Computed values

- PbMg$_{3}$SeTe$_{3}$ (space group Pmm2, No. 25): r²SCAN conduction-band effective mass 0.48 m0
- MgBeZnTe$_{3}$ (space group P3m1, No. 156): PBEsol conduction-band effective mass 0.14 m0
- KInP$_{2}$S$_{6}$ (space group Imm2, No. 44): PBEsol conduction-band effective mass 0.57 m0
- Mg$_{3}$Zn$_{4}$S$_{7}$ (space group R3m, No. 160): r²SCAN conduction-band effective mass 0.23 m0
- Sc$_{2}$In$_{3}$N$_{5}$ (space group Imm2, No. 44): r²SCAN conduction-band effective mass 0.27 m0
- Li$_{2}$TlInI$_{4}$ (space group P2/m, No. 10): GAM (remark: doubtful) conduction-band effective mass 0.40 m0
- Au$_{2}$In$_{2}$SeS$_{3}$ (space group Cm, No. 8): LDA conduction-band effective mass 0.52 m0
- CdPb$_{3}$Se$_{2}$STe (space group Cm, No. 8): HSE06 conduction-band effective mass 0.26 m0